DFT results

r2SCAN+rVV10 and r2SCAN run on SrInAlS₄ in Cmcm, No. 63 finished: polaronic hole mass = 5.1 mₑ
r2SCAN+rVV10 run on Ac3OsBr3 in P21/m finished: V_zz(Os) = 14.7 ×10²¹ V/m², EFG asymmetry parameter η at the Os site = 0.74, unsigned quadrupole coupling constant (QCC) of Os = 305 MHz, max. NQR freq. (Os) = 166 MHz
r2SCAN run on Na₂ZrSe₃ in C2/m, No. 12 finished: polaronic hole mass = 1.0 mₑ
r2SCAN run on VAu₂ in Immm, No. 71 finished: unsigned quadrupole coupling constant (QCC) of Au = 195 MHz, max. NQR freq. (Au) = 97.8 MHz